DFT results

1. Sn3GeSe4 (P2/c), (110) surface, 10.5 Å film: DFT-r2SCAN (remark: doubtful: it includes the strain energy of another functional's geometry) surface energy 0.1 J/m²
2. (0001)-oriented Fe2Ga3 surface (P-3m1), 9.8 Å thick layer: DFT-PBEsol surface energy 1.8 J/m²
3. (100)-oriented BaGa2Si2Sr2 surface (Immm), 10.4 Å thick layer: HSE12s (remark: doubtful: it includes the strain energy of another functional's geometry) surface energy 0.9 J/m²
4. (100)-oriented melilite-type Ba2CuGe2O7 surface, 4.2 Å thick layer: DFT-r2SCAN surface energy 0.8 J/m²
5. (100)-oriented calcium metaplumbate surface (Pnma), 8.9 Å thick layer: MACE-MPA-0 (machine-learned potential) surface energy 0.9 J/m²
6. KAgF3 (Pnma), (100) surface, 12.3 Å film: HISS (remark: doubtful: it includes the strain energy of another functional's geometry) surface energy 0.1 J/m²
7. GaAlSb2 (I-42d), (110) surface, 17.4 Å film: DFT-HSE06 surface energy 0.6 J/m²
8. (110)-oriented MoV surface (Fd-3m), 4.3 Å thick layer: DFT-r2SCAN surface energy 3.0 J/m²